tetragonal CoAgCaAs$_{2}$ [#119] (-2.25% biaxial strain parallel to (110)) was studied in PBEsol (remark: not the ground state), where its net magnetic moment μ equals 0.15 μB/atom.
Within MACE-MPA-0 (machine-learned potential), CoAuCu2Sn4 [P2/m] (-3% biaxial strain in the (001) plane, other dimensions held) is found to have a ΔE vs. the undeformed cell of 22.45 meV atom⁻¹ and a ⟨σ$_{∥}$⟩ (tension positive) of -6.578 GPa.
rhombohedral SiGe [#166] (under uniaxial strain of -1% in the [11$\bar{2}$0] direction) was studied in PBEsol, where its V/N equals 21.4 Å³ per atom.
2H-GaCuO$_{2}$ (+2% biaxial strain parallel to (0001)) was studied in PBEsol+D4, where its lowest zone-center optical phonon frequency (negative if imaginary) equals 49.57 cm⁻¹, its average ε$_{∞}$ equals 5.965 and its n$_{∞}$ (orientational average) equals 2.442.
Within SevenNet-l3i5 (machine-learned potential), WTeMo2O12 [I4mm] (+1% biaxial strain in the (001) plane) is found to have a V/N of 14.6 Å³ per atom.
Within LDA, HfZrO4 [P21/c] (+3.38% shear strain between [001] and [010]) (remark: doubtful) is found to have an electron band mass of 0.73 m₀.
hexagonal Ni$_{6}$ZrSi$_{6}$ [#191] was studied in r²SCAN, where its E$_{f}$ equals -0.55 eV atom⁻¹.
CdZnSe2 [P3m1] was studied in PBEsol (remark: without LO-TO splitting), where its highest optical phonon frequency at Γ equals 210 cm⁻¹.